Computed values

Task: estimate the r²SCAN+rVV10 result for acetylacetone (enol) adsorbed on bare anatase TiO2(101) (0.86 intact molecules per nm²).
Answer: deformation energy of the surface 0.32 eV, deformation energy of the adsorbate 0.07 eV, interaction energy of the deformed adsorbate and surface -1.70 eV and nonlocal dispersion term of the adsorption energy -0.43 eV

Task: estimate the rev-vdW-DF2 result for Ru(0001) with adsorbed NHNH.
Answer: shortest bond from adsorbate N to surface Ru 2.06 Å, N-H bond length within the adsorbate 1.03 Å and N-N bond length within the adsorbate 1.39 Å

Task: estimate the optB88-vdW//rev-vdW-DF2 result for the reaction cyclo[CH(SiH)CHCHCHCH]* → (Cp)* + SiH* on Si-terminated TiSi(210) (axes b < c < a) (remark: not checked against measurements).
Answer: reaction energy (each species adsorbed separately) -0.36 eV

Q: What does scalar-relativistic r²SCAN give for an isolated pair of neutral Na and Pd atoms (lowest electronic state found, spin-unrestricted)?
A: The expectation value of S² (0.5 Å apart) is 0.76, the expectation value of S² (0.6 Å apart) is 1.87, the expectation value of S² (0.7 Å apart) is 1.00, the expectation value of S² (0.8 Å apart) is 0.77, the expectation value of S² (0.9 Å apart) is 0.76 and the expectation value of S² (1 Å apart) is 0.76.

Q: What does HSE06 (relaxed in HSE06) give for F_i in low-density a-InGaZnO₄ (ρ = 5.53 g/cm³) (fluoride site in the -1 state, F–cation distances 2.01 Å (Zn) and 2.06 Å (In), EF at the CB edge, ref. ½F₂) (remark: a learned potential made the glass; not checked against measurements; one site in one model)?
A: The formation energy (charge -1) is -3.87 eV.

Q: What does r²SCAN-D4//ωB97X-D3(BJ) give for the gas-phase dissociative electron attachment e⁻ + CrOBr2 → CrBr2 + O⁻ (remark: not checked against measurements)?
A: The thermochemical threshold energy at 0 K is 3.72 eV.

Q: What does one-shot HSE06 on r²SCAN+rVV10 orbitals and geometries give for a free-standing (111) film of 3 cation layers cut from non-polar orthorhombic (Pbcn) ZrO2 (indexed on a 5.0 × 5.6 × 5.2 Å cell, bare) (remark: not checked against measurements; the Pbcn crystal isn't quite a minimum; the film left that phase as it relaxed, and what it became depends on the search)?
A: The excess energy per surface area (mean of both faces, relative to the crystal) is 1.113 J/m² and the energy relative to the bulk monoclinic (P21/c) phase is 666.7 meV per cation.

Q: What does HSE06 give for a Si dangling bond (backed by two Si and one O) with added H near the interface of La-doped HfO2/SiO2 on Si(001) (in the silicon layer, 0.4 Å away from interface 4 with SiO₂, bottom (001) face) (remark: one site in one model; shallow levels aren't counted; a lower structure may be missing)?
A: The stable charge across the gap of Si is 0.00 e.

Q: What does B2GP-PLYP-D3(BJ)//ωB97X-D3(BJ) give for electron-impact cracking of HfOCl₂ gas to HfCl₂⁺ + O + 2e⁻ (remark: not checked against measurements)?
A: The thermochemical threshold energy at 0 K is 14.82 eV.

Task: estimate the PBEsol result for polar orthorhombic (Pca21) ZrO2 with Ti on 6.25% of the cation sites ((001) film at -3% biaxial strain, one quasi-random Zr30Ti2O64 cell, uniform polarization reversal with oxygen crossing the cation planes, through Pbcm) (remark: not checked against measurements).
Answer: switching barrier 82.5 meV per formula unit, energy of the reversed state relative to the start, with the dopants left in place 0.2 meV per formula unit and spontaneous polarization (half the charge switched along c) 63.3 μC/cm²

Q: What does r²SCAN+rVV10 on rev-vdW-DF2 geometries give for an ordered monolayer of the phosphonic acid C4H11O3P (R-PO(OH)2 → RPO3H* + ½ H2, R = butyl) on bare Ta(110) (5.21 molecules per nm², 2 per cell) (remark: this kind of calculation missed its lab check; such changes were mostly too negative; a proton has passed between the heads, so the equation gives their average form)?
A: The change in work function on coating is -2.93 eV.

Task: estimate the r²SCAN+rVV10 result for Ir_3 on Ge(100)-(2×1) fully terminated by H at one H per dimer atom (lowest-energy isomer located, incl. any surface reaction) (remark: it reacts with the surface, and a lower structure may well be missing).
Answer: shortest Ir-Ir distance within the cluster 2.71 Å, shortest distance to a surface H atom 1.56 Å, net Bader charge on the cluster -1.07 e, net Hirshfeld spin moment on the cluster 0.3 μB and adhesion energy against the free cluster frozen in this shape (positive if bound) 12.24 eV

Task: estimate the PBE0-D3(BJ)/SMD//B3LYP-D4 with no outer waters result for the change from [TiF₃(OH)(H₂O)₂] (distorted octahedron, spin multiplicity 1) to [TiF₃(OH)(H₂O)] (trigonal bipyramid, spin multiplicity 1) in aqueous medium (balanced with H2O(l)) (remark: not checked against measurements).
Answer: standard Gibbs energy change at 25 °C 8.1 kJ/mol

Q: What does transition-state theory on rev-vdW-DF2//r²SCAN+rVV10 (no better than guessing on published processes) give for the initial uptake of bis(cyclopentadienyl)dihydridomolybdenum with no inhibitor on bare TiN(100) versus amorphous Al2O3 with 7.2 OH per nm² (precursor at 10 Pa) (remark: this method missed its lab check on sticking probabilities; first steps on ideal surfaces, not a film's selectivity; one patch of a glass that a learned potential made; the limits are for a further step that takes 1 s or no time; the slab has a lower form; this approach missed its lab check on selectivity; uptake on TiN(100) may be too high)?
A: The lower limit of log10 of the uptake rate on TiN(100) over that on Al2O3 (350 °C) is 7.6 and the upper limit of log10 of the uptake rate on TiN(100) over that on Al2O3 (350 °C) is 9.8.

Task: estimate the detailed balance with unit sticking on optB88-vdW//rev-vdW-DF2 result for atomic Br adsorbed on N-terminated ε-TaN(10-11) (remark: the same calculation in rev-vdW-DF2 missed its lab check on binding energies).
Answer: log10 of the desorption rate constant in s⁻¹ (200 °C) -31.5, log10 of the desorption rate constant in s⁻¹ (300 °C) -23.6 and log10 of the desorption rate constant in s⁻¹ (400 °C) -18.0

Task: estimate the DD-PBE0 result for N on O's site in amorphous In-Zn oxide (In:Zn = 1:1) (at an O site originally bonded to Zn at 1.86 Å, Zn at 1.88 Å, In at 2.07 Å) (remark: a learned potential made the glass; not checked against measurements, and a related check on crystals missed; one site in one model).
Answer: transition level below conduction band (+1/-1) 0.78 eV and transition level above valence band (+1/-1) 1.78 eV

Q: What does PBEsol + Kubo-Greenwood give for atomic site-swapping disorder in cubic ruthenium aluminide (RuAl) (Pm3̄m) (long-range order parameter S = 0.75, with 1 fully ordered and 0 fully disordered, static lattice, directionally averaged) (remark: not checked against measurements; run without spin, though such a defect may be magnetic)?
A: The residual resistivity is 158 μΩ cm.

Task: estimate the r²SCAN+rVV10 result for the reaction SiH2Cl2(g) + H* → SiH2Cl* + HCl(g) (exchange with a surface group; the two bonds swap partners) at a surface C atom on 4H-SiC(0001̄):H surface (0.98 nm² surface cell) (remark: not checked against measurements).
Answer: activation barrier (from the adsorbed state) 2.53 eV, transition-state energy (relative to the separated reactants) 2.24 eV, reverse barrier (from the adsorbed products) 2.00 eV and overall barrier (largest rise from any state to a later one, desorption included) 2.53 eV

Q: What does PBE0-D3(BJ)/SMD//B3LYP-D4 with 12 explicit outer waters give for the aqueous half-reaction [RuF(OH)3(H2O)2] + H⁺ + e⁻ ⇌ [RuF(OH)2(H2O)3] (remark: the method's mean absolute error on like measurements is 0.19 V)?
A: The standard reduction potential vs SHE is 0.74 V.

Q: What does r²SCAN+rVV10 give for polar orthorhombic (Pca21) Hf0.5Zr0.5O2 with La on 6.25% of the cation sites, Ti on 3.12% of the cation sites and compensating vacancies on 1.56% of the O sites (stress-free, one quasi-random Zr15Hf14La2TiO63 cell) (remark: not checked against measurements)?
A: The lattice constant a is 5.271 Å, the lattice constant b is 5.063 Å and the lattice constant c is 5.102 Å.

Task: estimate the PBEsol ΔSCF on r²SCAN+rVV10 geometries result for a Ti atom (bonded to 3 O and 5 C) of gaseous (cyclopentadienyl)trimethoxotitanium (TiCp(OMe)3) (isolated gas-phase molecule) (remark: less sure for a transition metal in a compound).
Answer: core-level Ti 2p3/2 binding-energy shift (relative to Ti bonded to 4 Cl in gaseous TiCl4) -2.67 eV

Task: estimate the PBEsol result for Ir_6 on clean Ti-terminated TiN(111) (most stable three-dimensional or standing geometry) (remark: the slab's magnetism may be an artefact).
Answer: shortest Ir-Ir distance within the cluster 2.50 Å, shortest distance to a surface Ti atom 2.31 Å, net Bader charge on the cluster -4.64 e, net Hirshfeld spin moment on the cluster 0.0 μB and adhesion energy against the free cluster frozen in this shape (positive if bound) 25.07 eV

Q: What does r²SCAN on r²SCAN+rVV10 geometries give for reacted N2O (split into N2 (on Cu) and O (on Cu)) on bare Cu(111) slab (θ = 1.14 nm⁻²) (remark: other products may be lower)?
A: The work function with the adsorbate is 4.87 eV.

Task: estimate the a collision-limit estimate on ωB97M(2)//PBE0-D3(BJ) result for the gas-phase reaction BiH2(NHMe) → BiH2 + NHMe (remark: not checked against measurements).
Answer: log10 of an upper bound on the high-pressure rate constant in s⁻¹ (200 °C) -3.1, log10 of an upper bound on the high-pressure rate constant in s⁻¹ (300 °C) 0.6 and log10 of an upper bound on the high-pressure rate constant in s⁻¹ (400 °C) 3.2

Q: What does DD-r²SCAN give for substitutional Ge on the N site in hexagonal gallium nitride (spin state with total moment 2 μB for defect charge +1 and 1 μB for defect charge 0)?
A: The transition level above valence band (+1/0) is 1.53 eV and the transition level below conduction band (+1/0) is 2.16 eV.

Task: estimate the r²SCAN-D4//ωB97X-D3(BJ) result for the gas-phase dissociation Ni(MeCp)H → NiH + MeCp (remark: not checked against measurements).
Answer: bond dissociation energy at 0 K 3.02 eV

Task: estimate the PBEsol result for rutile TiO2 with 2 Ga for Ti and 2 Cl for O in 8 formula units (lowest arrangement found, stress-free, space group Cm, the ideal rutile cell's axes a ≤ b, single domain at 0 K and fixed strain) (remark: the same calculation in r2SCAN+rVV10 missed its lab check; the cell is polar, so this may be a frozen ferroelectric's response; undoped rutile TiO2 comes out much too soft).
Answer: mean static permittivity 38.2, static permittivity along a 34.9, static permittivity along b 34.9 and static permittivity along c 44.8

Task: estimate the harmonic transition-state theory on RPBE//rev-vdW-DF2 result for the SiFN(CH₃)₂* → N(CH₃)₂* + SiF* reaction on silicon-terminated PtSi(011) (axes b < a < c).
Answer: log10 of the forward rate constant in s⁻¹ (200 °C) 9.0, log10 of the forward rate constant in s⁻¹ (300 °C) 9.8, log10 of the forward rate constant in s⁻¹ (400 °C) 10.3 and log10 of the backward rate constant in s⁻¹ (300 °C, per site at unit coverages) 5.3

Q: What does LAK on r²SCAN geometries give for an O atom (neighbours In at 2.08 Å (which has 5 O), In at 2.10 Å (6 O), In at 2.24 Å (6 O); 2.49 Å from the defect) at an O vacancy (charge 0; the missing O was bonded to 4 In; nearest metals In at 1.9 Å, In at 2.1 Å, In at 2.2 Å, In at 2.6 Å and In at 3.6 Å) in amorphous In-Ga-O with In:Ga = 2:1 (remark: such values missed their lab check; a learned potential made the glass; it may ionize in a larger cell)?
A: The quadrupole coupling C_Q of ¹⁷O is 4.99 MHz and the field-gradient asymmetry η is 0.28.

Task: estimate the ωB97X-D3(BJ) result for gaseous SnMe(OH)3⁻ (doublet, anion of: trihydroxo(methyl)tin).
Answer: lowest Hirshfeld spin population on one hydroxo ligand 0.01 and highest Hirshfeld spin population on one hydroxo ligand 0.18

Q: What does r²SCAN give for a single Ru atom inserted into the a-Si:H network at 10 at.% H (q = +1, mean over supercells) (remark: not checked against measurements; a learned potential made the glass; a saddle is unconfirmed; a lower path may be missing; charge or spin leaves the guest in some cells)?
A: The barrier to migrate 10 Å from its lowest site is 2.18 eV.

Q: What does ωB97X-D3(BJ) give for gaseous RuBr⁻ (quintet, anion of: ruthenium monobromide)?
A: The Hirshfeld charge on the Ru atom is -0.48 e, the Hirshfeld charge on the Br atom is -0.52 e, the Hirshfeld spin population on the Ru atom is 3.83 and the Hirshfeld spin population on the Br atom is 0.17.